First-principles data

Calculations on C₄Cr₆HfN₄Ti [P1̄] with DFT (PBEsol) (remark: doubtful: it relaxed to a cell whose proportions differ from the given one's by over 8%) yield a mean density of states in a window of roughly ±0.4 eV centred on EF of 0.494 states/eV per atom and a ΔH_mix relative to HfCr₃C₂N₂ (C2/m) and TiCr₃C₂N₂ (C2/m) of 6.281 meV per atom. With r²SCAN+rVV10, we obtain for CoHfSi₂Zr [C2/m] a mean density of states in a window of roughly ±0.4 eV centred on EF of 0.573 states/eV per atom. Calculations on Cu-site Fe in CoCuSn₄ [P4/mmm] (sublattice concentration 1/4) with r²SCAN+rVV10 yield a mean density of states in a window of roughly ±0.4 eV centred on EF of 0.446 states/eV per atom. With DFT (PBEsol), we obtain for Ga-site Si in GaScTa [P4/nmm] (sublattice concentration 1/8) a mean density of states in a window of roughly ±0.4 eV centred on EF of 0.716 states/eV per atom. Calculations on Fe₄PdPt₄ [I4/mmm] with HSE06 hybrid DFT yield a mean density of states in a window of roughly ±0.4 eV centred on EF of 0.307 states/eV per atom, a DOS spin polarization near EF of -40.34 % and a maximum local spin moment of 3.567 Bohr magnetons. With r2SCAN meta-GGA, we obtain for Zn-site In (9-fold site) in LaRh₂Zn₅ [Immm] (sublattice concentration 1/20) a mean density of states in a window of roughly ±0.4 eV centred on EF of 0.454 states/eV per atom. Calculations on Y-site Ta in P₃Pd₆Y₂ [P31m] (sublattice concentration 1/6) with TM yield a mean density of states in a window of roughly ±0.4 eV centred on EF of 0.472 states/eV per atom. With DFT (PBEsol), we obtain for Ni5Cu7 [P3m1] a mean density of states in a window of roughly ±0.4 eV centred on EF of 0.924 states/eV per atom, a DOS spin polarization near EF of -35.62 % and a maximum local spin moment of 0.487 Bohr magnetons.